Computed values

DFT-PBEsol gives the point defect Rh_Ti in TiCoSi [P31m] (1 in 9) a density of states within about 0.4 eV of the Fermi level of 0.715 states/eV per atom.